Simulation summary

| Compound | Space group | System | Method | Result |
|---|---|---|---|---|
| Fe2CoPt (100) surface | I-4m2, No. 119 | 3.6 Å thick | BEEF-vdW | electronic density of states near the Fermi level (within about 0.2 eV) 0.971 states/eV per atom; spin polarization near the Fermi level -61.11 %; max. atomic spin moment ms 2.944 μ_B |
| Ru2Co3Ni5 | P3m1, No. 156 | iridium replacing cobalt (site 2 of 3), 16.7% Ir-doped | AM05 | electronic density of states near the Fermi level (within about 0.4 eV) 1.263 states/eV per atom; spin polarization near the Fermi level -37.02 %; total magnetization of the cell 13.57 μ_B; max. atomic spin moment ms 1.831 μ_B |
| SnZrBr6 | R-3 | Se substituting for Br, 1 in 24 | TASK | total magnetization of the cell 0.999 μ_B; max. atomic spin moment ms 0.271 μ_B |
| Y3Pd2 (100) surface | P4/mbm, No. 127 | 3.8 Å thick | HISS | electronic density of states near the Fermi level (within about 0.2 eV) 0.871 states/eV per atom |
| Cs3ClBr2 | P-3m1, No. 164 | neutral bromine-on-chlorine antisite, 24-atom simulation cell, with respect to the elemental phases | MACE-MPA-0+D3(BJ) (machine-learned potential) | formation energy E_f 0.3 eV |
| Ba6PtSb2 | P31m | Ge substituting for Sb, 1 in 6 | MACE-MPA-0 (machine-learned potential) | substitution energy E_sub 1.3 eV |
| Ca3AuIn3Ge2 | P31m, No. 157 | neutral gold-on-germanium antisite, 27-atom simulation cell, with respect to the elemental phases | DFT (r2SCAN) | formation energy E_f -0.3 eV |
| Pd3CuZn2 | P4/mmm | neutral Zn-on-Pd antisite (next to 4 Cu, 6 Pd and 4 Zn), 24-atom cell, from the pure elements | DFT (PBEsol) | formation energy E_f 0.7 eV |